Calculated properties

Within DFT-r2SCAN, the (20-1) face of potassium titanium sulfide K₄Ti₃S₁₄ (C2/c) (half a plane of K₂S₄ termination above S, Ti, S, S, S, K, S, Ti, S, K, S, S, S, Ti, S, K₂S₄ and S, from the bulk band edges) is found to have an electron affinity of 3.52 eV.
Within r2SCAN+rVV10, rhombohedral antimony(III) iodide (0001) (R-3) (3 I termination above 2 Sb, from the bulk band edges) is found to have an electron affinity of 3.91 eV.
Within DFT-r2SCAN, titanium(IV) carbonate (011) (P2₁/c) (O (out of CO) termination above C (out of CO) and O, from the bulk band edges) is found to have an electron affinity of 6.49 eV.
Within DFT-r2SCAN, the (111) face of rubidium yttrium fluoride RbY₃F₁₀ (Fm-3m) (3 F termination above 3 F and RbY₃, from the bulk band edges) is found to have an electron affinity of 1.04 eV.
Cs₂NaC₆N₉ (21-30) (P6₃/m) (half a plane of N termination above C, CN (out of CN₂), N, NaN₀.₅ (out of NaN), N, C, CN (out of CN₂), Cs, 1.5 N (out of 2 N) and C, from the bulk band edges) was studied in DFT-HSE06, where its electron affinity equals 1.39 eV.
cotunnite-type strontium dihydride (101) (Pnma) (SrH termination above H, from the bulk band edges) was studied in DFT-HSE06, where its electron affinity equals 0.55 eV.
ordered W₀.₇₅Mo₀.₂₅SeS (0001) (P-6m2) (Se termination above W, from the bulk band edges) was studied in r2SCAN+rVV10, where its electron affinity equals 4.30 eV.
The (110) surface of Tb3Cu3Sb4 (I-43d) (ending in half a plane of Sb over TbCu, from the bulk band edges) was studied in DFT-HSE06 (remark: 4f levels left out), where its electron affinity equals 4.34 eV.
Within DFT-r2SCAN, the (11-1) face of indium fluoride InF₂ (C2/c) (half a plane of In termination above F, from the bulk band edges) is found to have an electron affinity of 4.20 eV.
Within DFT-r2SCAN, ordered Mg₀.₂₅Zn₀.₇₅Se (001) (I-42m) (half a plane of Zn termination above 2 Se, from the bulk band edges) is found to have an electron affinity of 3.69 eV.
The (112) face of rubidium cobalt sulfide Rb₂Co₃S₄ (Ibam) (S termination above Rb, from the bulk band edges) was studied in DFT-HSE06, where its electron affinity equals 2.71 eV.
ordered Hf₀.₇₅Zr₀.₂₅O₂ (11-2) (P-1) (2 O termination above 2 O and 2 O, from the bulk band edges) was studied in DFT-HSE06, where its electron affinity equals 2.38 eV.
The (111) surface of PbPo (Fm-3m) (ending in half a plane of Pb over Po, from the bulk band edges) was studied in r2SCAN+rVV10, where its electron affinity equals 3.70 eV.
Within r2SCAN+rVV10, the (110) surface of MgCd7Te8 (F-43m) (ending in Cd4Te4 over MgCd3Te4, from the bulk band edges) is found to have an electron affinity of 4.26 eV.
The (11-20) face of gadolinium cadmium aluminum sulfide Gd₃CdAlS₇ (P6₃) (Gd termination above GdS₃, S, Gd and S, from the bulk band edges) was studied in DFT-r2SCAN, where its electron affinity equals 2.32 eV.
The (100) surface of ZrO2 (P42/nmc) (ending in ZrO2 over ZrO2, from the bulk band edges) was studied in DFT-r2SCAN, where its electron affinity equals 1.38 eV. In the lab, ZrO2 (phase not stated) shows an electron affinity of 2.4 eV.
Within DFT-HSE06, the (110) surface of Cu4CdZnSn2S8 (P-42m) (ending in CdZnSn2S4 over Cu4S4, from the bulk band edges) is found to have an electron affinity of 4.52 eV.
Within DFT-HSE06, ScAlCO (10-10) (P6₃mc) (half a plane of Al₂O₂ termination above ScC, from the bulk band edges) is found to have an electron affinity of 2.24 eV.
The (011) surface of Li2BeSiO4 (Pc) (ending in half a plane of Li over O, from the bulk band edges) was studied in DFT-r2SCAN, where its electron affinity equals 0.72 eV.
The (100) surface of Cu2HgSiSe2S2 (C2) (ending in half a plane of Cu over Se, from the bulk band edges) was studied in DFT-r2SCAN, where its electron affinity equals 4.38 eV.
ordered ZnSe₀.₅S₀.₅ (112) (P-4m2) (Zn₂SeS termination above Zn₂SeS, from the bulk band edges) was studied in DFT-HSE06, where its electron affinity equals 3.70 eV.
Within DFT-r2SCAN, the (01-12) face of barium zirconium oxide Ba₄ZrO₆ (R-3c) (half a plane of Ba termination above O, from the bulk band edges) is found to have an electron affinity of -0.49 eV.
Within DFT-HSE06, the (210) face of vanadium rhodium arsenide VRhAs (Pnma) (As termination above V, from the bulk band edges) is found to have an electron affinity of 4.10 eV.
barium gadolinium niobate (001) (I4/m) (O termination above 2 Ba, from the bulk band edges) was studied in DFT-HSE06, where its electron affinity equals 0.27 eV.
Within DFT-HSE06, the (010) surface of Ga2S3 (Imm2) (ending in GaS over S, from the bulk band edges) is found to have an electron affinity of 4.22 eV.
ordered CuIn₀.₅Ga₀.₅O₂ (01-11) (P-3m1) (half a plane of Ga termination above O, from the bulk band edges) was studied in DFT-r2SCAN, where its electron affinity equals 3.58 eV.
Ge₃Sb₄O₁₂ (110) (I-43d) (O termination above half a plane of Sb, O and Ge, from the bulk band edges) was studied in DFT-r2SCAN, where its electron affinity equals 2.70 eV.
Within r2SCAN+U, the (001) face of titanium oxide Ti₈O₁₅ (P-1) (O termination above Ti₂O, from the bulk band edges) is found to have an electron affinity of 3.72 eV.
Within r2SCAN+rVV10, the (001) face of indium gallium aluminum antimonide InGaAlSb₃ (Imm2) (half a plane of In termination above Sb and Ga, from the bulk band edges) is found to have an electron affinity of 3.76 eV.
Within DFT-HSE06, ordered Mg₀.₂Hg₀.₈Te (001) (I-4m2) (half a plane of Hg termination above Te, Hg, Te, Hg, Te and Mg, from the bulk band edges) is found to have an electron affinity of 4.70 eV.
Within DFT-r2SCAN, disilver sulfide (010) (Cmcm) (S termination above Ag, from the bulk band edges) is found to have an electron affinity of 4.62 eV. When Ag2S (P21/c) is measured, the electron affinity is 3.66 eV.
Within DFT-r2SCAN, the (110) face of Ti-Au-In compound TiAuIn (F-43m) (TiAuIn termination above TiAuIn, from the bulk band edges) is found to have an electron affinity of 4.09 eV.